DFT results

Calculations on Ti2CuZn3 (Pmm2) with r²SCAN yield a worst-axis ρ$_{0λ}$ of 58.4 ×10⁻¹⁶ Ω m² and a spin polarization of the current of -22 %. Calculations on YFe$_4$P$_2$ (#136) with r²SCAN yield a Fermi-level DOS projected onto Y 4d orbitals (per eV per Y atom) of 0.22, a Fermi-level DOS projected onto Fe 3d orbitals (per eV per Fe atom) of 0.68 and a Fermi-level DOS projected onto P 3p orbitals (per eV per P atom) of 0.11. With r²SCAN, we obtain for CaAu$_2$GaAl (#119) a plasma frequency ω$_p$ of 6.16 eV, an RMS Fermi velocity of 8.00 ×10⁵ m/s, a figure of merit ρ$_{0λ}$ of 10.9 ×10⁻¹⁶ Ω m², an ω$_p$,min of 5.25 eV, a largest intraband plasma frequency of 6.57 eV and a ρλ product along the best axis of 9.61 ×10⁻¹⁶ Ω m². With r2SCAN+rVV10, we obtain for BaCa2CdCl8 (P2/m) a hole effective mass m$_h$* at 4° to the [101] axis of 3.2 m_e, a b-axis hole effective mass of 14 m_e and a hole effective mass m$_h$* at 5° to the [10$\bar{1}$] axis of 18 m_e.